{"formula": "Hf4Zr3C2N5", "sg": "I4mm", "xc": "r²SCAN+D3(BJ)-ATM", "remark": "doubtful: it includes the strain energy of another functional's geometry", "enthalpy of formation [eV/atom]": -1.78}
{"formula": "V₃C", "sg": "Pnma", "xc": "SevenNet-0 (machine-learned potential)", "enthalpy of formation [eV/atom]": -0.42}
{"formula": "BeHg3S4", "sg": "Amm2", "xc": "DFT-LDA", "enthalpy of formation [eV/atom]": -0.39}
{"formula": "yttrium disulfide", "sg": "C2/m", "xc": "r²SCAN+SOC", "remark": "doubtful: it includes the strain energy of another functional's geometry", "enthalpy of formation [eV/atom]": -2.04}
{"formula": "Sn₂Te₅", "sg": "C2/m", "xc": "TM", "remark": "doubtful: it includes the strain energy of another functional's geometry", "enthalpy of formation [eV/atom]": -0.11}
{"formula": "MgCa₅", "sg": "P-6m2", "xc": "PET-OMAD-S (machine-learned potential)", "enthalpy of formation [eV/atom]": 0.03}
{"formula": "Au₆BaGe", "sg": "R-3m", "xc": "DFT (PBEsol)", "enthalpy of formation [eV/atom]": -0.26}
{"formula": "Zn₂CuMgSe₄", "sg": "I-42m", "xc": "DFT (PBEsol)", "enthalpy of formation [eV/atom]": -0.60}